Crystal & Space group & System & Method & Remark & Result \\
\hline
ErPdAl & Pnma & H interstitial ($\mathrm{H_{i}}$) & r²SCAN & 4f moments left out & binding energy of a single interstitial H atom 0.14 eV; relaxation volume of one H interstitial 2.7 Å³; ΔM$_{tot}$ of the cell on adding one H atom 0.00 μ_B \\
Mg$_{15}$Al & P$\bar{6}$m2 & H interstitial ($\mathrm{H_{i}}$) & r²SCAN & - & binding energy of a single interstitial H atom -0.15 eV; relaxation volume of one H interstitial 3.1 Å³; ΔM$_{tot}$ of the cell on adding one H atom 0.00 μ_B \\
Cu$_7$Si & Fm$\bar{3}$m & H interstitial ($\mathrm{H_{i}}$) & r²SCAN & - & binding energy of a single interstitial H atom -0.58 eV; relaxation volume of one H interstitial 3.1 Å³; ΔM$_{tot}$ of the cell on adding one H atom 0.00 μ_B \\
Hf$_3$Ge$_2$ & P4/mbm & H interstitial ($\mathrm{H_{i}}$) & r²SCAN & - & binding energy of a single interstitial H atom 0.81 eV; relaxation volume of one H interstitial 0.5 Å³; ΔM$_{tot}$ of the cell on adding one H atom 0.00 μ_B \\
HfVSi & Pnma & H interstitial ($\mathrm{H_{i}}$) & r²SCAN & in a cell of 24 atoms & binding energy of a single interstitial H atom 0.57 eV; relaxation volume of one H interstitial 0.8 Å³ \\
Mg$_3$Rh$_4$As & I4/mmm & H interstitial ($\mathrm{H_{i}}$) & r²SCAN & - & binding energy of a single interstitial H atom 0.09 eV; relaxation volume of one H interstitial 3.9 Å³; ΔM$_{tot}$ of the cell on adding one H atom 0.00 μ_B \\
La$_2$Ga$_6$Al & P$\bar{3}$m1 & H interstitial ($\mathrm{H_{i}}$) & r²SCAN & - & binding energy of a single interstitial H atom -0.44 eV; relaxation volume of one H interstitial 4.9 Å³; ΔM$_{tot}$ of the cell on adding one H atom 0.00 μ_B \\
ScNi4P2 & P42/mnm & interstitial H & LDA & - & binding energy of a single interstitial H atom -0.07 eV; relaxation volume of one H interstitial 3.8 Å³; ΔM$_{tot}$ of the cell on adding one H atom 0.00 μ_B \\